Simulation summary

Pb2K2PSb [P3m1] was studied in PW91, where its hole effective mass mh* harmonically averaged over directions equals 0.242 mₑ.